Simulation summary

VCoB3 (Cmcm) / r²SCAN / density 6.14 g/cm³ / energy above competing phases -4 meV/atom / cohesive energy 6.19 eV/atom / states at Fermi level 0.34 per eV per atom
HScSi (Cmcm, #63) / r²SCAN / density 3.29 g/cm³ / energy above competing phases 23 meV/atom / cohesive energy 4.32 eV/atom / states at Fermi level 0.17 per eV per atom
NdAlO3 (R-3c) / r²SCAN / density 6.87 g/cm³ / energy above competing phases -74 meV/atom [expt.: density = 6.89 g/cm³ (perovskite, from unit-cell volume)]
gamma-CuTi (P4/nmm, #129) / r²SCAN / density 6.56 g/cm³ / energy above competing phases -10 meV/atom / cohesive energy 4.43 eV/atom / states at Fermi level 0.58 per eV per atom [expt.: CuTi (amorphous): density = 6.25 g/cm³]
Cu2MgSe4Si (Pmn21, #31) / r2SCAN+rVV10 / density 4.74 g/cm³ / energy above competing phases 21 meV/atom / cohesive energy 3.83 eV/atom [expt.: density = 4.676 g/cm³ (orthorhombic, single crystal, calculated from X-ray cell)]
LiSe5Sn4 (I4/m, #87) / r2SCAN+rVV10 / density 5.82 g/cm³ / energy above competing phases 30 meV/atom / cohesive energy 3.49 eV/atom / states at Fermi level 0.32 per eV per atom
AlGaN2 (Pna21, #33) / r²SCAN / density 4.76 g/cm³ / energy above competing phases 2 meV/atom / cohesive energy 5.14 eV/atom
CeMn2Si2 (I4/mmm) / r²SCAN / density 5.71 g/cm³ / energy above competing phases -67 meV/atom / cohesive energy 4.56 eV/atom / states at Fermi level 0.81 per eV per atom
LiNiBO3 (C2/c) / r2SCAN+U / density 3.69 g/cm³ / energy above competing phases 57 meV/atom
CsNaHfTe3 (C2/c) / r²SCAN / density 5.03 g/cm³ / energy above competing phases 24 meV/atom / cohesive energy 3.65 eV/atom
S4SeZn5 (I-4m2, #119) / r²SCAN / density 4.39 g/cm³ / energy above competing phases 6 meV/atom / cohesive energy 3.11 eV/atom
AuGaSn (P4/nmm, #129) / r²SCAN / density 9.69 g/cm³ / energy above competing phases 51 meV/atom / cohesive energy 3.29 eV/atom / states at Fermi level 0.33 per eV per atom
KPt2S3 (R-3m, #166) / r2SCAN+rVV10 / density 6.46 g/cm³ / energy above competing phases -33 meV/atom / cohesive energy 4.49 eV/atom [expt.: KPt2S3 (phase not stated): density = 6.44 g/cm³ (288 K)]
Pt2Bi3Sb (P21) / r²SCAN / density 12.55 g/cm³ / energy above competing phases 18 meV/atom / cohesive energy 3.78 eV/atom / states at Fermi level 0.25 per eV per atom
Sn5SbTe4 (I4/mmm) / optB86b-vdW / density 6.48 g/cm³ / energy above competing phases 18 meV/atom / states at Fermi level 0.26 per eV per atom
BHo4S3 (R-3m, #166) / LDA / density 8.38 g/cm³ / energy above competing phases 123 meV/atom / states at Fermi level 0.67 per eV per atom
NNi2Pr6 (C2/m, #12) / r²SCAN / density 6.82 g/cm³ / energy above competing phases 49 meV/atom / states at Fermi level 0.88 per eV per atom
OsSbTe (P21/c, #14) / r2SCAN+rVV10 / density 10.94 g/cm³ / energy above competing phases -12 meV/atom / cohesive energy 4.77 eV/atom [expt.: density = 10.96 g/cm³ (arsenopyrite type, 298 K, X-ray density)]
LaO4Sr (Cm, #8) / r²SCAN / density 4.85 g/cm³ / energy above competing phases 90 meV/atom / cohesive energy 5.38 eV/atom
Bi8Te3 (R-3m, #166) / HSE06+D3 / density 9.60 g/cm³ / energy above competing phases 3 meV/atom
cubic perovskite BaSiO3 (Pm-3m) / r²SCAN / density 6.50 g/cm³ / energy above competing phases 527 meV/atom / cohesive energy 5.74 eV/atom [expt.: BaSiO3 (P212121): density = 4.4 g/cm³ (given as specific gravity)]
A15 Mo3Si / r²SCAN / density 8.97 g/cm³ / energy above competing phases -60 meV/atom / states at Fermi level 0.44 per eV per atom [expt.: density = 8.97 g/cm³ (A15, X-ray)]
Li3Nb4VO12 (P1) / r²SCAN / density 4.94 g/cm³ / energy above competing phases 31 meV/atom / cohesive energy 6.18 eV/atom / states at Fermi level 0.18 per eV per atom
K2PdBi2 (Cmcm) / r2SCAN+rVV10 / density 6.00 g/cm³ / energy above competing phases -10 meV/atom / cohesive energy 2.73 eV/atom